Simulation summary

With r2SCAN, we obtain for the 28 Zn atoms in a-InGaZnO (In:Ga:Zn = 2:1:2) (pristine, quenched model 4) (remark: not checked against measurements; a learned potential made the glass) an average initial-state chemical shift in Zn 1s binding energy for the 22 sites that are 4-fold coordinated by oxygen, referenced to the mean over all zinc sites of -0.02 eV and an average initial-state chemical shift in Zn 1s binding energy for the 5 sites that are 5-fold coordinated by oxygen, referenced to the mean over all zinc sites of 0.15 eV.
Calculations on the 24 Zn atoms in amorphous In-Zn oxide (In:Zn = 2:1) (defect-free, quenched sample 1) with r2SCAN (remark: not checked against measurements; a learned potential made the glass) yield an average initial-state chemical shift in Zn 1s binding energy for the 18 sites that are 4-fold coordinated by oxygen, referenced to the mean over all zinc sites of 0.12 eV and an average initial-state chemical shift in Zn 1s binding energy for the 6 sites that are 5-fold coordinated by oxygen, referenced to the mean over all zinc sites of -0.36 eV.
With r2SCAN, we obtain for the 24 Zn atoms in a-InGaZnO (In:Ga:Zn = 3:1:2) (pristine, quenched model 7) (remark: not checked against measurements; a learned potential made the glass) an average initial-state chemical shift in Zn 1s binding energy for the 18 sites that are 4-fold coordinated by oxygen, referenced to the mean over all zinc sites of -0.01 eV and an average initial-state chemical shift in Zn 1s binding energy for the 5 sites that are 5-fold coordinated by oxygen, referenced to the mean over all zinc sites of -0.04 eV.
With r2SCAN, we obtain for the 18 Zn atoms in amorphous In-Ga-Zn oxide (In:Ga:Zn = 2:1:1) (defect-free, quenched sample 5) (remark: not checked against measurements; a learned potential made the glass) an average initial-state chemical shift in Zn 1s binding energy for the 16 sites that are 4-fold coordinated by oxygen, referenced to the mean over all zinc sites of 0.02 eV.
With r2SCAN, we obtain for the 24 Zn atoms in a-InGaZnO4 at a low density of 4.75 g/cm³ (pristine, quenched model 1) (remark: not checked against measurements; a learned potential made the glass) an average initial-state chemical shift in Zn 1s binding energy for the 4 sites that are 3-fold coordinated by oxygen, referenced to the mean over all zinc sites of 0.50 eV and an average initial-state chemical shift in Zn 1s binding energy for the 19 sites that are 4-fold coordinated by oxygen, referenced to the mean over all zinc sites of -0.08 eV.
With r2SCAN, we obtain for the 24 Zn atoms in amorphous In-Ga-Zn oxide (In:Ga:Zn = 5:1:3) (defect-free, quenched sample 4) (remark: not checked against measurements; a learned potential made the glass) an average initial-state chemical shift in Zn 1s binding energy for the 21 sites that are 4-fold coordinated by oxygen, referenced to the mean over all zinc sites of 0.04 eV and an average initial-state chemical shift in Zn 1s binding energy for the 3 sites that are 5-fold coordinated by oxygen, referenced to the mean over all zinc sites of -0.29 eV.
With r2SCAN, we obtain for the 24 Zn atoms in a-InGaZnO (In:Ga:Zn = 1:3:2) (pristine, quenched model 3) (remark: not checked against measurements; a learned potential made the glass) an average initial-state chemical shift in Zn 1s binding energy for the 15 sites that are 4-fold coordinated by oxygen, referenced to the mean over all zinc sites of -0.01 eV and an average initial-state chemical shift in Zn 1s binding energy for the 7 sites that are 5-fold coordinated by oxygen, referenced to the mean over all zinc sites of -0.15 eV.
With r2SCAN, we obtain for the 54 Zn atoms in indium zinc oxide (amorphous, 1 In per 3 Zn) (pristine, quenched model 2) (remark: not checked against measurements; a learned potential made the glass) an average initial-state chemical shift in Zn 1s binding energy for the 38 sites that are 4-fold coordinated by oxygen, referenced to the mean over all zinc sites of 0.03 eV and an average initial-state chemical shift in Zn 1s binding energy for the 15 sites that are 5-fold coordinated by oxygen, referenced to the mean over all zinc sites of -0.11 eV.